Simulation summary

Crystal; Symmetry; Functional; Remark; Energy relative to the composition-weighted average of TaNb3P4 and TaNb3N4 in their Cm forms [meV/atom]
TaNb3P3N; #8; optB88-vdW; doubtful: it includes the strain energy of another functional's geometry; 148.9
TaNb3P2N2; Cm; optB88-vdW; doubtful: it includes the strain energy of another functional's geometry; 242.9
TaNb3PN3; #8; DFT (LDA); doubtful: it includes the strain energy of another functional's geometry; 185.4